First-principles data

Task: estimate the LDA result for CS14 (space group R-3m) (under 1.5 GPa).
Answer: theoretical minimum vertical band gap 2.125 eV

Q: What does MS2 give for orthorhombic silver aluminate (+0.5% strain applied along the [010] axis)?
A: The theoretical minimum vertical band gap is 1.087 eV.

Q: What does r2SCAN give for Zr3Ru3Ge2Si (space group P-62m)?
A: The unit cell dimension a is 6.770 Å, the lattice constant c is 3.684 Å, the crystal density is 8.520 g/cm3 and the average nearest-neighbor distance ⟨dNN⟩ is 2.594 Å.

Q: What does MACE-MPA-0 (machine-learned potential) give for CoPtIr2Ge2Si6 (space group Pm) (under biaxial strain of -3% in the (001) plane, other dimensions fixed)?
A: The ΔE vs. the undeformed cell is 33.11 meV atom⁻¹ and the direction-averaged in-plane stress σip (positive for tension) is -12.05 GPa.